Crystal; Space group; Functional; Result
LuAcSe₃; Pnma; r2SCAN with spin-orbit coupling; "proportion of Rashba-type spin texture at the CB edge calculated with r²SCAN 0.00 %; valley splitting at the valence band maximum (r2SCAN) 0.000 meV"
Cs7SbTe2; P21/m; r2SCAN with spin-orbit coupling; "proportion of Rashba-type spin texture at the CB edge calculated with r²SCAN 0.00 %; valley splitting at the valence band maximum (r2SCAN) 0.000 meV"
ZnBeS₂; Pmn2₁; r2SCAN with spin-orbit coupling; "proportion of Rashba-type spin texture at the CB edge calculated with r²SCAN 0.00 %; valley splitting at the valence band maximum (r2SCAN) 0.000 meV"
Hg2GeTe4; I-4; r2SCAN with spin-orbit coupling; "proportion of Rashba-type spin texture at the CB edge calculated with r²SCAN 0.00 %; uniaxial spin fraction at the CB edge (r2SCAN) 50 %; overall proportion of CBM spin polarization along one axis from r2SCAN 50 %; valley splitting at the valence band maximum (r2SCAN) 0.000 meV"
Ag2Hg4Ni3F30; R-3; r2SCAN with spin-orbit coupling; "proportion of Rashba-type spin texture at the CB edge calculated with r²SCAN 0.00 %; valley splitting at the valence band maximum (r2SCAN) 0.000 meV"
Cd₁₀P₂O₄S₉F₄; I-4; r2SCAN with spin-orbit coupling; "proportion of Rashba-type spin texture at the CB edge calculated with r²SCAN 0.00 %; valley splitting at the valence band maximum (r2SCAN) 0.000 meV"